Computed values

Task: estimate the r²SCAN result for tetragonal MgRbSb in P4/nmm, #129.
Answer: lowest Γ-point phonon frequency excluding acoustic modes (imaginary reported as negative) 63.47 1/cm, average lattice thermal conductivity at room temperature 3.116 W m⁻¹ K⁻¹, phonon thermal conductivity κ_ph in the plane normal to c at room temperature 3.972 W m⁻¹ K⁻¹, κ_L along the c axis at room temperature 1.404 W m⁻¹ K⁻¹ and isotopically pure lattice thermal conductivity κ_pure at room temperature, averaged over x, y and z 3.184 W m⁻¹ K⁻¹

Q: What does AM05 give for ZnCd5Se2Te4 in P3m1 (remark: doubtful: it includes the strain energy of another functional's geometry)?
A: The formation energy per atom is -0.45 eV atom⁻¹.

Q: What does GGA-PBEsol give for tetragonal IrNiW2 in P4/mmm, #123?
A: The direction-averaged ρλ is 9.562 10⁻¹⁶ Ω m², the in-plane ρ_0 × λ (⊥ c) is 8.514 10⁻¹⁶ Ω m², the out-of-plane (c-axis) ρλ product is 12.69 10⁻¹⁶ Ω m², the Voigt-Reuss-Hill Poisson ratio ν_VRH is 0.295, the longitudinal sound velocity v_l (polycrystalline) is 5.338 km/s and the v_t (polycrystal) is 2.879 km/s.

Q: What does GFN1-xTB (tight binding) give for C in Fd-3m (+1.12% shear strain between [001] and [110])?
A: The lowest Γ-point phonon frequency excluding acoustic modes (imaginary reported as negative) is 1309 1/cm.

Task: estimate the PET-OMat-S (machine-learned potential) result for orthorhombic Au2HfRb2S4 in C222, #21.
Answer: average volume per atom 27.8 Å^3/atom

Q: What does GGA-PBEsol give for Ni2AuGa in P4/mmm?
A: The density of states within about 0.2 eV of the Fermi energy is 0.485 states/eV per atom, the Fermi-surface average of v_F is 2.111 10⁵ m/s, the shear modulus (VRH average) is 76.17 GPa, the VRH Young's modulus is 201.7 GPa, the C11 is 271.7 GPa and the C12 is 130.4 GPa.

Task: estimate the GGA-PBEsol result for orthorhombic HgMgS3Zn in Imm2, #44.
Answer: formation energy per atom -0.80 eV atom⁻¹

Task: estimate the TASK result for orthorhombic ordered In0.25Al0.75As in Amm2, #38.
Answer: theoretical E_g 2.23 eV

Task: estimate the HSE06 result for orthorhombic germanium carbide in Ama2, #40.
Answer: density of states within about 0.4 eV of the Fermi energy 0.166 states/eV per atom and max. Γ phonon freq. (computed cell) 1428 1/cm

Task: estimate the PET-OMat-S (machine-learned potential) result for hexagonal B6Mo2Sc in P6/mmm, #191.
Answer: shear modulus (VRH average) 172.1 GPa, VRH Young's modulus 418.7 GPa, C11 511.7 GPa, C12 70.79 GPa, C13 182.3 GPa and C33 330.5 GPa

Task: estimate the GGA-PBEsol result for monoclinic RhRu2 in C2/c, #15.
Answer: average volume per atom 13.4 Å^3/atom

Task: estimate the r²SCAN result for tetragonal Al6Co4NbTa in I4/mmm, #139 ((100) in-plane biaxial strain of +1%).
Answer: lowest Γ-point phonon frequency excluding acoustic modes (imaginary reported as negative) 114.7 1/cm

Task: estimate the r²SCAN result for tetragonal AlAu2Cd in P4/mmm, #123.
Answer: mass per unit volume 12.53 g/cm^3, average nearest-neighbour interatomic distance 2.860 Å, a 4.918 Å, unit-cell edge length c 2.921 Å and avg. NN distance at the Cd site (8 neighbors) 2.860 Å

Task: estimate the MS0 result for tetragonal GaInNa2Te4 in I-4, #82 (under 8 GPa).
Answer: theoretical E_g 0.75 eV

Task: estimate the SevenNet-l3i5 (machine-learned potential) result for tetragonal BeHgTe4Zn2 in P-4m2, #115.
Answer: average volume per atom 29.6 Å^3/atom

Q: What does r²SCAN give for rhombohedral SeTe5Zn6 in R3, #146?
A: The a is 7.378 Å, the unit-cell edge length c is 21.04 Å, the mass per unit volume is 5.570 g/cm^3 and the average nearest-neighbour interatomic distance is 2.569 Å.